With r2SCAN, we obtain for gallium-site iron in β-gallium oxide (on the 4i site with 6 O neighbours at a mean 2.00 Å) (remark: this charge state isn't settled) a d$_{min}$(Fe–O), q = +1 of 1.85 Å and a Fe off-site displacement, q = +1 of 0.05 Å.

With HSE06, we obtain for interstitial iron in monoclinic hafnium oxide a d$_{min}$(Fe–O), q = -2 of 1.98 Å.

Calculations on interstitial iron in sinoite (disilicon dinitride oxide) with DD-RSH-CAM yield a d$_{min}$(Fe–O), q = +2 of 2.15 Å, a d$_{min}$(Fe–O), q = +1 of 2.25 Å, a d$_{min}$(Fe–N), q = -1 of 2.07 Å, a d$_{min}$(Fe–N), q = -2 of 2.20 Å and a d$_{min}$(Fe–N), q = -3 of 2.15 Å.